Within r2SCAN+rVV10 with HSE06 band edges, P63mc InN (0001)A deposited on P-3m1 Pr2O2Se (0001) (remark: 4f levels left out) is found to have a valence offset (film less substrate) of -0.376 eV and a conduction offset (film less substrate) of -2.69 eV.
R-3m Th3N4 (0001) deposited on P63/mmc MoTe2 (0001) was studied in r2SCAN+rVV10 with HSE06 band edges, where its valence offset (film less substrate) equals 0.387 eV and its conduction offset (film less substrate) equals 1.41 eV.
P4/nmm LiOH (001) deposited on P63mc ZnO (10-10) was studied in r2SCAN+rVV10 with HSE06 band edges, where its valence offset (film less substrate) equals -1.31 eV and its conduction offset (film less substrate) equals 2.35 eV.
Within r2SCAN+rVV10 with HSE06 band edges, P-43m Cu3NbSe4 (110) deposited on P-4m2 InGaSb2 (100) [zincblende (110)] is found to have a valence offset (film less substrate) of -1.09 eV and a conduction offset (film less substrate) of 0.942 eV.